Simulation summary

* KSrCoH6 in #216, Ba-on-K substitution, assuming phase equilibrium with the bulk decomposition products: r2SCAN with HSE06 band edges defect formation energy with EF halfway between the VBM and CBM -1.17 eV
* Ca4Si2O7F2 in P21/c, interstitial H, in the growth that favours it most: r2SCAN with HSE06 band edges defect formation energy with EF halfway between the VBM and CBM 1.19 eV
* Hg2BeTe3 in #36, La-on-Hg substitution, at the allowed chemical potentials that minimize its formation energy: r2SCAN+rVV10 with HSE06 band edges (remark: further charges may be stable) defect formation energy with EF halfway between the VBM and CBM 1.65 eV
* K2CdO2 in Pbcn, In on Cd's site, in the growth that favours it most: r2SCAN with HSE06 band edges (remark: further charges may be stable) defect formation energy with EF halfway between the VBM and CBM -0.36 eV